Calculations on a-InGaZnO4 (low density, 5.53 g/cc) (defect-free, quenched sample 6) with HSE06 ΔSCF on r2SCAN geometries (remark: such values missed their lab check; a learned potential made the glass) yield a change in the mean binding-energy difference O 1s less In 3d (relative to crystalline In2O3) of 0.20 eV, a change in the mean binding-energy difference O 1s less Ga 2p (relative to crystalline β-Ga2O3) of -0.20 eV and a change in the mean binding-energy difference O 1s less Zn 2p (relative to crystalline ZnO) of -0.10 eV.